First-principles data

DFT (r2SCAN) gives the (110) surface of Heusler Ni2TiGa in Fm-3m (no spin) a work function φ of 4.35 eV. DFT (r2SCAN) predicts that the (010) surface of La2Cu2Ag in Cmmm has a specific surface energy of 0.86 J/m2. r²SCAN+U predicts that SrFeTeO6 in C2 has an elastic shear modulus of 45 GPa and a modulus of elasticity of 117 GPa. hybrid DFT (HSE06) gives NaNdFeWO6 in P2_1 (remark: 4f moments left out) a magnetization M of 0.00 μB per atom. r²SCAN+rVV10 gives ScPdGe in P-62m a cell volume per atom of 16.9 A^3/atom. r²SCANh gives Ba15PbZr12Ti4O48 in R3m a cell volume per atom of 14.3 A^3/atom. hybrid DFT (HSE06) predicts that FeB2O4 in Pbcn has a calculated smallest valence-to-conduction band separation at the same k-point of 3.70 eV. DFT (r2SCAN) predicts that the (20-1) surface of Hf2Sb3Te in Cm (remark: on the Sb side of (20−1), next to Hf) has a dissociation barrier of adsorbed CO2 (r2SCAN) of 1.14 eV, a DFT-r2SCAN reaction barrier for CO2 dissociation starting from the free molecule and clean surface of 0.521 eV and a transition-state energy ETS for dissociative adsorption of CO2 (r²SCAN) of 0.52 eV. HSEsol gives Ca7Sc16VSe32 in C2/m a ρ of 4.36 g cm⁻³ and a ΔE vs. competing phases of 21 meV atom⁻¹. r²SCANh predicts that Mg15ZnW8O40 in Cm has a magnetization M of 0.00 μB per atom. DFT (r2SCAN) gives the (010) surface of Ba2CuSn3 in Fmmm a specific surface energy of 0.76 J/m2. hybrid DFT (HSE06) predicts that LiWO2(PO4) in Pna21 has a calculated band gap Eg of 4.91 eV. DFT (r2SCAN) predicts that Sc3BO6 in Cmc2_1 has a ΔHf of -3.51 eV per atom. DFT (r2SCAN) predicts that TaWB in Cmcm has an elastic shear modulus of 194 GPa and a modulus of elasticity of 481 GPa. DFT (r2SCAN) predicts that Sc3ZrGe3 in R3c (remark: the magnetic order is undecided) has a maximum atomic magnetic moment μ_max of 0.10 μB, a magnetic polarization J of 0.04 T, a spin polarization ratio at the Fermi energy (absolute value) of 16 % and a ferromagnetic stabilization energy relative to the lowest competing magnetic order of 0.0 meV per magnetic atom. rev-vdW-DF2 gives TaSe3 in P2_1/m a cell volume per atom of 21.8 A^3/atom. hybrid DFT (HSE06) predicts that Sr3(BO3)2 in R-3c has an n-type Fermi surface complexity factor Nv*K* from HSE06 of 1, a minimum eigenvalue of the electron effective mass tensor at the HSE06 level of 0.36 m_0, a largest principal electron effective mass (HSE06) of 0.56 m_0, a HSE06 minimum direct CB1–CB2 splitting near the CBM of 1.2 eV, an assured n-type complexity factor calculated with the HSE06 hybrid functional of 1 and an assured HSE06 electron DOS effective mass of 0.48 m_0. DFT (r2SCAN) predicts that the (013) surface of V2RuGe in Ama2 has a specific surface energy of 2.43 J/m2. band alignment in G0W0 (on r²SCAN's bands) gives the (0001) surface of Sn2O3 in R-3 an ionisation energy of the most stable surface (G₀W₀) of 6.47 eV and an EA (G0W0) of 2.45 eV. hybrid DFT (HSE06) gives wolframite-type ScTaO4 a calculated smallest valence-to-conduction band separation at the same k-point of 5.83 eV. DFT (r2SCAN) predicts that Nd3SbTe2 in Immm has a ΔHf of -1.64 eV per atom. HSE06+D3 predicts that CuAlGeTe4 in I-4 has a cell volume per atom of 27.7 A^3/atom. HSE06, as a correction to r²SCAN+rVV10 predicts that the (100) surface of Ca3Ti2O7 in Cmc2_1 has an ionization energy (HSE06) of 5.31 eV and a depth of the HSE06 conduction band minimum below the vacuum level of 1.25 eV. hybrid DFT (HSE06) predicts that CaBi2Se4 in R-3m has a calculated band gap Eg of 1.73 eV. band alignment in G0W0 (on r²SCAN's bands) gives the (101) surface of Pb3(BO3)2 in P-1 (remark: a learned potential puts a cut that couldn't be used 0.06 J/m² lower) an ionization energy (G0W0) of 6.28 eV and a G0W0 electron affinity of the most stable surface of 2.41 eV. r²SCAN+rVV10 predicts that Ba2Cr3As2O2 in I4/mmm has a cell volume per atom of 18.9 A^3/atom. DFT (r2SCAN) gives Pr2ErSi2 in P4/mbm (remark: 4f moments left out; the magnetic order is undecided) a maximum atomic magnetic moment μ_max of 0.05 μB, a magnetic polarization J of 0.03 T, a spin polarization ratio at the Fermi energy (absolute value) of 1 % and a ferromagnetic stabilization energy relative to the lowest competing magnetic order of 0.0 meV per magnetic atom. DFT (r2SCAN) gives Hf3GeO8 in I-42m an elongation of the crystal's equilibrium form of 1, a flatness of the Wulff polyhedron of 1.12, a fractional area of the dominant set of symmetry-equivalent faces on the Wulff polyhedron of 40 %, a Wulff-averaged surface energy of 1.58 J/m2, a formation energy of a 5-nanometer particle of -3.189 eV per atom and a Wulff crystal sphericity of 0.95. hybrid DFT (HSE06) gives MgFeGaO4 in Imma a magnetization M of 0.71 μB per atom. DFT (r2SCAN) gives Mg5HgO6 in C2/m a magnetization M of 0.00 μB per atom. DFT (r2SCAN) predicts that the (110) surface of PbZrO3 in I4/m has a VBM depth below vacuum of 5.31 eV. the study of adsorption in HSE06+D4 (starting from r²SCAN+rVV10's structures) predicts that the (100) surface of YInTe3 in C2/m (slab: large) has an adsorption energy E_ads of CO calculated using HSE06 with the D4 dispersion correction of -0.65 eV.